First-principles data

crystal, case, method, remark, result
amorphous SiO2 slab carrying 4.1 F atoms per nm² of surface, "etch step (*O)SiF3 + HF(g) + NH3(g) → *OH + NH3(g) + SiF4(g) (HF breaking the last Si-O back bond, with NH3 as the proton's relay; once the site has reacted with 1 HF), Si site, reactant r(Si-F) = 1.56, 1.57, 1.57 Å and r(Si-O) = 1.61 Å, rupture of the 1.61 Å bond, A_cell = 1.45 nm²", r²SCAN+rVV10, "a lower adsorbed state, with the proton already passed, may exist; one patch of a glass that a learned potential made; one site of one small amorphous model; the saddle covers only a later part of the step; the surface is metastable, as it has a lower form", zero-point vibrational energy (ZPVE) correction to the barrier height from the adsorbed state 0.03 eV
clean (001) surface of germanium with 2×1 periodicity, "reaction Si3H8(g) → Si2H5* + SiH3* (dissociative adsorption; the two halves go to facing atoms of two dimer rows) at whichever two nearby dimer atoms give the lowest path (bare Ge and bare Ge), 2.56 nm² supercell", r²SCAN+rVV10, -, ZPE(TS) − ZPE(adsorbed state) 0.02 eV; difference in zero-point energy between the transition state and the separated reactants 0.02 eV; zero-point vibrational energy (ZPVE) correction to the adsorption energy of the reactant before it reacts 0.00 eV; ΔZPE of reaction (separated reactants → product) 0.04 eV
H-terminated Si(001)-(2×1) under −1.5% biaxial strain, "reaction Si2H6(g) + H* → SiH3* + SiH4(g) (exchange with a surface group; the molecule's Si atom gives one of its own H atoms to the leaving group, and takes the surface's) at a surface Si atom, 2.29 nm² supercell", r²SCAN+rVV10, -, "ZPE(TS) − ZPE(adsorbed state) -0.05 eV; difference in zero-point energy between the transition state and the separated reactants -0.01 eV; zero-point vibrational energy (ZPVE) correction to the adsorption energy of the reactant before it reacts 0.04 eV; ZPE correction to the reaction energy, separated reactants → separated products -0.01 eV"
"otherwise uncovered Si(001)-2×1 surface, one P atom buried just below the reacting site", "reaction H* + H* → H2(g) (recombinative desorption) at the two atoms of one dimer (Si-H and Si-H), 2.36 nm² supercell", r²SCAN+rVV10, -, ΔE_ZPE of activation -0.11 eV; zero-point energy correction to the reaction energy to the separated products -0.17 eV
diamond (111) face with all other surface sites capped by H atoms, "reaction C2H2(g) → C2H2* (addition to dangling bonds; one C atom bonds to the bare site) at a bare C atom, neighbouring C site occupied by H, cell area 0.88 nm²", r²SCAN+rVV10, -, ZPE(TS) − ZPE(adsorbed state) -0.02 eV; difference in zero-point energy between the transition state and the separated reactants 0.00 eV; zero-point vibrational energy (ZPVE) correction to the adsorption energy of the reactant before it reacts 0.02 eV; ΔZPE of reaction (separated reactants → product) 0.10 eV
"hydroxylated TiO2(001) (anatase), 4.7 terminal OH nm⁻²", "etch step *Ti + *OH + HCl(g) + H2O(g) → *Ti-Cl + H2O(g) + H2O(g) (HCl turning OH into H2O, with H2O as the proton's relay), 1.28 nm² supercell", r²SCAN+rVV10, the saddle covers only a later part of the step, ZPE correction to the activation energy (from the start of the reaction path) -0.01 eV; ΔZPE‡ (separated reactants → TS) 0.21 eV
HfF4(100) with one added HfF4 unit, "ligand transfer F* + HCl → Cl* + HF, which hands Cl to the added Hf atom (originally bonded to 6 F), 1.52 nm² supercell", r²SCAN+rVV10, -, ΔE_ZPE for the barrier measured from the adsorbed state -0.05 eV; ΔZPE‡ (separated reactants → TS) 0.02 eV; ΔZPE_ads (before reaction) 0.07 eV; ZPE correction to the reaction energy (separated reactants → separated products) 0.05 eV
"clean Si(001)-(2×1) with one top-layer Sb neighbour that is not bonded to the reaction site, at the nearest like site", "reaction SiH4(g) → SiH3* + H* (dissociative adsorption) at the two atoms of one dimer (bare Si and bare Si), 2.36 nm² supercell", r²SCAN+rVV10, -, ZPE(TS) − ZPE(adsorbed state) -0.02 eV; difference in zero-point energy between the transition state and the separated reactants 0.02 eV; zero-point vibrational energy (ZPVE) correction to the adsorption energy of the reactant before it reacts 0.04 eV; ΔZPE of reaction (separated reactants → product) 0.06 eV
"hydroxylated α-Al2O3 substrate, (0001) face, bridging OH site density 15.3 nm⁻²", "reaction (O)2AlMe* + H2O → (O)2Al(OH)* + CH4 (co-reactant's ligand exchange; following O-H* + AlMe3 → O-AlMe2* + CH4 and then O-H* + O-AlMe2* → (O)2AlMe* + CH4; the grafted Al is bonded to one Al, two O and one OH of the surface), 1.37 nm² supercell", r²SCAN+rVV10, -, "ZPE(TS) − ZPE(adsorbed state) -0.05 eV; difference in zero-point energy between the transition state and the separated reactants 0.04 eV; zero-point vibrational energy (ZPVE) correction to the adsorption energy of the reactant before it reacts 0.09 eV; ZPE correction to the reaction energy, separated reactants → separated products 0.04 eV"
uncovered Ru(0001) surface, "reaction NH2* → NH* + H* (ligand's decomposition on a metal; following NH3 → NH2* + H), 1.01 nm² supercell", r²SCAN+rVV10, -, ΔE_ZPE of activation -0.16 eV; zero-point energy correction to the reaction energy -0.15 eV
"otherwise H-covered Si0.75Ge0.25(001)-2×1, strained to the lattice of Si (−1.0%)", "reaction SiHCl3(g) → SiHCl2* + Cl* (dissociative adsorption) at the two atoms of one dimer (bare Si and bare Si), 2.36 nm² cell", r²SCAN+rVV10, one random arrangement of the alloy, ZPE(TS) − ZPE(adsorbed state) -0.01 eV; difference in zero-point energy between the transition state and the separated reactants 0.00 eV; zero-point vibrational energy (ZPVE) correction to the adsorption energy of the reactant before it reacts 0.01 eV; ΔZPE of reaction (separated reactants → product) 0.02 eV
"hydroxylated ZrO2 (monoclinic) (001), 7.5 bridging OH/nm^2", "reaction O-H* + AlMe2(OiPr) → O-AlMe(OiPr)* + CH4 (first ligand exchange), 1.07 nm² supercell", r²SCAN+rVV10, -, "ZPE(TS) − ZPE(adsorbed state) -0.09 eV; difference in zero-point energy between the transition state and the separated reactants -0.04 eV; zero-point vibrational energy (ZPVE) correction to the adsorption energy of the reactant before it reacts 0.04 eV; ZPE correction to the reaction energy, separated reactants → separated products 0.01 eV"
(0001) surface of β-Si3N4 terminated by OH (6.0 nm⁻²) and NH (6.0 nm⁻²), "etch step (*N)2(*NH)Si(OH) + HF(g) → (*N)(*NH)SiF(OH) + *NH (HF breaking the Si-N back bond (to *N), with a neighbouring group of the surface as the proton's relay), cell area 1.50 nm²", r²SCAN+rVV10, "the surface is metastable, as it has a lower form", "zero-point vibrational energy (ZPVE) correction to the barrier height from the adsorbed state 0.01 eV; zero-point correction to the barrier measured from the separated reactants 0.09 eV; zero-point vibrational energy (ZPVE) correction to the pre-reaction adsorption energy 0.08 eV; ΔZPE of reaction, from isolated reactants to product 0.11 eV"
"hydroxylated monoclinic-phase HfO2 (-111), OH site density 2.3 per nm² terminal plus 2.3 per nm² bridging", "reaction O-H* + (O)2Hf(C5H5)(NMe2)* → (O)3Hf(C5H5)* + HNMe2 (later ligand exchange; following O-H* + HfCp(NMe2)3 → O-Hf(C5H5)(NMe2)2* + HNMe2 and then O-H* + O-Hf(C5H5)(NMe2)2* → (O)2Hf(C5H5)(NMe2)* + HNMe2; the grafted Hf is bonded to three O of the surface), 1.31 nm² supercell", r²SCAN+rVV10, -, ΔE_ZPE of activation -0.13 eV; zero-point energy correction to the reaction energy to the separated products -0.05 eV
bare Mo(110), "reaction OMe* + H* → MeOH (ligand's removal by adsorbed hydrogen; following MeOH → OMe* + H*), 1.12 nm² cell", r²SCAN+rVV10, -, ΔE_ZPE of activation -0.06 eV; zero-point energy correction to the reaction energy to the separated products 0.07 eV
"fluorinated β-Ga2O3(010), with 11.6 F per nm²", "ligand transfer F* + SiHCl(CH3)2 → H* + SiFCl(CH3)2, which hands H to a top Ga atom (originally bonded to 3 F and 2 O), 1.37 nm² cell", r²SCAN+rVV10, "the surface is metastable, as it has a lower form", ΔE_ZPE for the barrier measured from the adsorbed state -0.01 eV; ΔZPE‡ (separated reactants → TS) -0.01 eV; ΔZPE_ads (before reaction) 0 eV; ZPE correction to the reaction energy (separated reactants → separated products) -0.01 eV